According to rev-vdW-DF2, Hacac(ads) on Ir(111) (Hacac: acetylacetone (enol)) has a shortest bond from adsorbate O to surface Ir of 2.12 Å, a shortest bond from adsorbate C to surface Ir of 2.12 Å, a longest C-C bond length within the adsorbate of 1.53 Å and a longest C-O bond length within the adsorbate of 1.49 Å.